Formula & Space group & Theory & Result \\
\hline
Pd6HgAl & P4/mmm & r2SCAN & density 11.70 g/cm³; energy above competing phases 55 meV/atom; cohesive energy 3.94 eV/atom; states at Fermi level 0.57 per eV per atom \\
Sr11Re4O24 & I41/a & r2SCAN & density 6.31 g/cm³; energy above competing phases -14 meV/atom; cohesive energy 5.73 eV/atom \\